First-principles data

[LDA + Landauer transport] Co segregated at the fcc Cu Σ5 (210)[001] symmetric tilt GB, substitutional at Cu site, 3.5 solute atoms/nm² (remark: the same calculation in r2SCAN missed its lab check on pure metals' clean boundaries; the solute hardly binds there; the solute's site lies off the boundary plane; the functionals differ widely on the added resistance; what a magnetic solute adds depends strongly on the functional): spin-up RA product = 0.355 fΩ m², spin-down RA product = 1.38 fΩ m²
[LDA + Landauer transport] Co_Ru substitution at the Σ3 (112)[1-10] STGB in CsCl-type RuAl, solute concentration per unit boundary area: 4.59 nm⁻² (remark: the same calculation in r2SCAN missed its lab check on pure metals' clean boundaries; the solute changed the boundary's structure; what a magnetic solute adds depends strongly on the functional; may not be converged): spin-up RA product = 2.49 fΩ m², spin-down RA product = 1.73 fΩ m²
[LDA + Landauer transport] Mn substituting for Al at the (211) twin boundary in θ-CuAl2, solute concentration per unit boundary area: 2.71 nm⁻² (remark: the same calculation in r2SCAN missed its lab check on pure metals' clean boundaries; may include another fault beside the boundary; what a magnetic solute adds depends strongly on the functional; may not be converged): spin-up RA product = 2.35 fΩ m², spin-down RA product = 2.04 fΩ m²
[PBEsol + Landauer transport] Co at the symmetric (10-13)[1-210] tilt GB in Ru (hcp), substitutional at Ru site, 1.5 solute atoms/nm² (remark: the same calculation in r2SCAN missed its lab check on pure metals' clean boundaries; the functionals differ widely on the added resistance; what a magnetic solute adds depends strongly on the functional; the functionals differ on the solute's moment; may not be converged; its magnetic state is unsure): spin-up RA product = 0.663 fΩ m², spin-down RA product = 0.641 fΩ m²
[PBEsol + Landauer transport] Ni at the [1-10]-tilt Σ11 (113) symmetric grain boundary in fcc Rh, substitutional at Rh site, 8.35 solute atoms/nm² (remark: the same calculation in r2SCAN missed its lab check on pure metals' clean boundaries; what a magnetic solute adds depends strongly on the functional; the functionals differ on the solute's moment; may not be converged; its magnetic state is unsure): spin-up RA product = 0.558 fΩ m², spin-down RA product = 0.558 fΩ m²
[LDA + Landauer transport] Mn_Ni substitution at the Σ3 (111)[1-10] STGB in CsCl-type NiAl, solute concentration per unit boundary area: 7.04 nm⁻² (remark: the same calculation in r2SCAN missed its lab check on pure metals' clean boundaries; what a magnetic solute adds depends strongly on the functional; may not be converged): spin-up RA product = 1.69 fΩ m², spin-down RA product = 2.92 fΩ m²